We ran harmonic transition-state theory on RPBE//rev-vdW-DF2 on the reaction Rh(C2H4)2(Cp)* + O* → Rh(cyclo[CCHCHCHCH])(C2H4)2* + OH* on Rh(100) (remark: an adsorbate's ring lies on the surface, and has nearly left its metal) and found that its lg(k_f/s⁻¹) at 200 °C, site-normalised, unit coverages is 1.6, its lg(k_f/s⁻¹) at 300 °C, site-normalised, unit coverages is 3.4, its lg(k_f/s⁻¹) at 400 °C, site-normalised, unit coverages is 4.7 and its log10 of the reverse rate coefficient in s⁻¹ per surface site at 300 °C, for unit coverages of the reacting species is -3.4.
When the dissociation of Al(CH3)2Cl* into Al(CH3)Cl* and CH3* on the Al-terminated Al3Ta(110) slab precovered by CH3O at 8.6 per nm² (supercell area of 1.4 nm²) is calculated with harmonic transition-state theory on optB88-vdW//rev-vdW-DF2 (remark: the same calculation in rev-vdW-DF2 missed its lab check on clean surfaces' barriers; an adsorbed state may be short-lived; the layer has a lower arrangement that the search missed; the surface itself rearranges; the layer rearranges into a higher form than its reference, and a lower one may exist; may be too fast, as any rise to the separated fragments isn't counted), the 200 °C forward rate constant, log10(k/s⁻¹) is -5.7, the 300 °C forward rate constant, log10(k/s⁻¹) is -2.9 and the 400 °C forward rate constant, log10(k/s⁻¹) is -1.0.
When the elementary step Mo(CH2CHCHCH2)3* → Mo(CH2CHCHCH2)2(CH2CHCHCH)* + H* on O-covered Mo(110) with 11.4 preadsorbed O atoms per nm² (supercell area of 1.75 nm²) is calculated with harmonic transition-state theory on RPBE//rev-vdW-DF2 (remark: the layer has a lower arrangement that the search missed; a lower path may have been missed; may be too fast, as any rise to the separated fragments isn't counted), the 200 °C forward rate constant, log10(k/s⁻¹) is 5.3, the 300 °C forward rate constant, log10(k/s⁻¹) is 6.7 and the 400 °C forward rate constant, log10(k/s⁻¹) is 7.7.
When the reaction AlH3(N(CH3)3)* → AlH2(N(CH3)3)* + H* on Al-terminated θ-CuAl2(001) precovered with 0.5 iPr-amd per nm² (1.83 nm² cell, iPr-amd: N,N'-diisopropylacetamidinate) is calculated with harmonic transition-state theory on RPBE//rev-vdW-DF2 (remark: may be too fast, as any rise to the separated fragments isn't counted), the 200 °C forward rate constant, log10(k/s⁻¹) is 8.0, the 300 °C forward rate constant, log10(k/s⁻¹) is 9.0, the 400 °C forward rate constant, log10(k/s⁻¹) is 9.7 and the log10 of the probability of reaction per impinging gas molecule at 300 °C, provided the layer does not block it is -1.7.
We ran harmonic transition-state theory on optB88-vdW//rev-vdW-DF2 on the reaction AlCpI* → Al(Cp)* + I* on Al/Co-terminated CoAl(110) (remark: the same calculation in rev-vdW-DF2 missed its lab check on barriers; an adsorbate's ring lies on the surface, and has nearly left its metal; close to its periodic image, so may depend on the cell's size; an earlier saddle may be higher) and found that its 200 °C forward rate constant, log10(k/s⁻¹) is 8.4, its 300 °C forward rate constant, log10(k/s⁻¹) is 9.0 and its 400 °C forward rate constant, log10(k/s⁻¹) is 9.5.
We ran harmonic transition-state theory on RPBE//rev-vdW-DF2 on the elementary step Al(CH3)2Cl(ads) + ZrCl4(ads) → Al(CH3)2Cl2(ads) + ZrCl3(ads) on Al-terminated D0_23 ZrAl3(110) (remark: the saddle is only one stage's, and another may be higher; DFT didn't follow the whole path) and found that its lg(k_f/s⁻¹) at 200 °C, site-normalised, unit coverages is 2.7, its lg(k_f/s⁻¹) at 300 °C, site-normalised, unit coverages is 4.7, its lg(k_f/s⁻¹) at 400 °C, site-normalised, unit coverages is 6.1 and its log10 of the reverse rate coefficient in s⁻¹ per surface site at 300 °C, for unit coverages of the reacting species is 7.7.
We ran harmonic transition-state theory on RPBE//rev-vdW-DF2 on the reaction Co(tmeda)(C2H4)* → Co(tmeda)* + C2H4* on Co(0001) (tmeda: tetramethylethylenediamine) and found that its 200 °C forward rate constant, log10(k/s⁻¹) is 12.0, its 300 °C forward rate constant, log10(k/s⁻¹) is 12.1, its 400 °C forward rate constant, log10(k/s⁻¹) is 12.2 and its log10 of the reverse rate coefficient in s⁻¹ per surface site at 300 °C, for unit coverages of the reacting species is 5.1.
When the CHCC* fragmentation step giving CH* + C2* on a Ti5Si3(0001) slab with an Si/Ti mixed termination is calculated with harmonic transition-state theory on rev-vdW-DF2 (remark: this method missed its lab check on barriers; the program warned about an electronic state), the 200 °C forward rate constant, log10(k/s⁻¹) is -1.8, the 300 °C forward rate constant, log10(k/s⁻¹) is 0.8 and the 400 °C forward rate constant, log10(k/s⁻¹) is 2.7.
We ran harmonic transition-state theory on RPBE//rev-vdW-DF2 on the reaction Si2H6* → 2 SiH3* on Si-terminated NbSi2(10-12) precovered with 5.2 I per nm² (supercell area of 1.53 nm²) (remark: the surface itself rearranges; an adsorbed state may be short-lived; the layer rearranges into a higher form than its reference, and a lower one may exist; no saddle, and the path may rise further; the reactant is unbound in this method, so this means little) and found that its 200 °C forward rate constant, log10(k/s⁻¹) is -9.9, its 300 °C forward rate constant, log10(k/s⁻¹) is -6.4 and its 400 °C forward rate constant, log10(k/s⁻¹) is -3.9.
We ran harmonic transition-state theory on rev-vdW-DF2 on the reaction Ru(cyclo[C(CHCH3)CHCHCHCHCH])* → Ru* + cyclo[C(CHCH3)CHCHCHCHCH]* on Ru(10-11) (remark: this method missed its lab check on barriers; an adsorbate's ring lies on the surface, and has nearly left its metal; close to its periodic image, so may depend on the cell's size) and found that its 200 °C forward rate constant, log10(k/s⁻¹) is 0.9, its 300 °C forward rate constant, log10(k/s⁻¹) is 2.9 and its 400 °C forward rate constant, log10(k/s⁻¹) is 4.3.
When SiCl2F2* dissociation to SiCl2F* + F* over Si-terminated HfSi(210) (lattice constants b < c < a) is calculated with harmonic transition-state theory on optB88-vdW//rev-vdW-DF2 (remark: the same calculation in rev-vdW-DF2 missed its lab check on barriers; DFT didn't follow the whole path), the 200 °C forward rate constant, log10(k/s⁻¹) is 8.6, the 300 °C forward rate constant, log10(k/s⁻¹) is 9.2, the 400 °C forward rate constant, log10(k/s⁻¹) is 9.7, the log10 of the reverse rate coefficient in s⁻¹ per surface site at 300 °C, for unit coverages of the reacting species is -6.0 and the log10 of the reactive uptake coefficient per gas-surface collision at T = 300 °C is -1.9.
When the reaction CH3C(CH2)CH2* → CH2CCH2* + CH3* on Al/Cu-terminated η2-CuAl(001) (axes b < c < a) is calculated with harmonic transition-state theory on r²SCAN+rVV10//rev-vdW-DF2 (remark: the same calculation in rev-vdW-DF2 missed its lab check on barriers), the 200 °C forward rate constant, log10(k/s⁻¹) is -7.5, the 300 °C forward rate constant, log10(k/s⁻¹) is -3.9, the 400 °C forward rate constant, log10(k/s⁻¹) is -1.4 and the log10 of the reverse rate coefficient in s⁻¹ per surface site at 300 °C, for unit coverages of the reacting species is -4.4.
We ran harmonic transition-state theory on RPBE//rev-vdW-DF2 on the surface reaction of adsorbed ScI2 with adsorbed H, giving adsorbed ScI and HI, on the mixed Sc/Si-terminated (010) face of ScSi with axes ordered c < a < b (remark: close to its periodic image, so may depend on the cell's size; a lower minimum lies just before the saddle; no saddle, and the path may rise further) and found that its lg(k_f/s⁻¹) at 200 °C, site-normalised, unit coverages is -18.8, its lg(k_f/s⁻¹) at 300 °C, site-normalised, unit coverages is -13.0 and its lg(k_f/s⁻¹) at 400 °C, site-normalised, unit coverages is -9.0.
When the reaction Ni(acac)2* → Ni(acac)* + acac* on Ni/Si-terminated NiSi(111) precovered with 3.9 CH3 per nm² (1.54 nm² cell, acac: acetylacetonate) is calculated with harmonic transition-state theory on rev-vdW-DF2 (remark: this method missed its lab check on clean surfaces' barriers; the path may rise further; a lower path may have been missed; only an estimate, as no saddle converged; may be too fast, as any rise to the separated fragments isn't counted; DFT didn't follow the whole path), the 200 °C forward rate constant, log10(k/s⁻¹) is 9.8, the 300 °C forward rate constant, log10(k/s⁻¹) is 10.4 and the 400 °C forward rate constant, log10(k/s⁻¹) is 10.9.
When the reaction Ru(EtCp)2* → Ru(EtCp)* + (EtCp)* on Al/Ru-terminated RuAl(110) is calculated with harmonic transition-state theory on rev-vdW-DF2 (remark: this method missed its lab check on barriers; the saddle is mainly another motion than the bond's breaking), the 200 °C forward rate constant, log10(k/s⁻¹) is -6.2, the 300 °C forward rate constant, log10(k/s⁻¹) is -2.8, the 400 °C forward rate constant, log10(k/s⁻¹) is -0.4, the log10 of the reverse rate coefficient in s⁻¹ per surface site at 300 °C, for unit coverages of the reacting species is -19.0 and the log10 of the reactive uptake coefficient per gas-surface collision at T = 300 °C is -9.2.
When the reaction HCl* → Cl* + H* on Si-terminated MnP-type RhSi(011) (axes b < a < c) precovered with 8.8 Cl per nm² (supercell area of 1.58 nm²) is calculated with harmonic transition-state theory on RPBE//rev-vdW-DF2 (remark: the saddle has no imaginary mode on a rigid slab; the reactant is unbound in this method, so this means little), the 200 °C forward rate constant, log10(k/s⁻¹) is 6.7, the 300 °C forward rate constant, log10(k/s⁻¹) is 7.7 and the 400 °C forward rate constant, log10(k/s⁻¹) is 8.5.